Compound, Space group, Functional, Result
Ba2YCr3O8, P4/mmm, r²SCAN+U, interband imaginary permittivity ε″ at 0.5 eV 0.10; interband imaginary permittivity ε″ at 0.75 eV 0.12; interband imaginary permittivity ε″ at 1 eV 0.21; interband imaginary permittivity ε″ at 1.25 eV 0.58; interband imaginary permittivity ε″ at 1.5 eV 1.7; interband imaginary permittivity ε″ at 2 eV 0.74
RbBiMgSe3, P21/m, r²SCAN+rVV10, mean Bader basin volume V_Bader of Rb 28.8 Å^3; mean Bader basin volume V_Bader of Bi 24.3 Å^3; mean Bader basin volume V_Bader of Mg 6.5 Å^3; mean Bader basin volume V_Bader of Se 41.0 Å^3